DFT results

| Crystal | Symmetry | System | Method | Enthalpy of formation [eV/atom] |
|---|---|---|---|---|
| tetragonal Zr2BeSiSb2 | P-4m2 | - | r2SCAN | -0.30 |
| orthorhombic HgIBr | P212121 | - | r2SCAN | -0.46 |
| Cr2BeB6 | P6/mmm | - | r2SCAN | -0.19 |
| tetragonal potassium manganese chloride (K2MnCl4) | I-42m | - | r²SCAN+U | -1.91 |
| monoclinic BAsO3 | P21/c | - | PBE | -1.75 |
| monoclinic intermetallic K2SrSn4 | C2/c | no spin | PBE | -0.29 |
| orthorhombic rubidium strontium fluoride (RbSrF3) | Pnma | - | r2SCAN | -3.65 |
| LuNi2O4 | I41/a | - | r2SCAN | -2.10 |
| AgMg2AlS4 | Pmn21 | - | r2SCAN | -1.29 |
| orthorhombic iron germanide (Fe2Ge) | Pbcm | - | r2SCAN | 0.04 |
| monoclinic intermetallic Ba3Tl2Pb7 | C2/m | - | r2SCAN | -0.47 |
| NaAcO2 | Pnma | - | r2SCAN | -2.78 |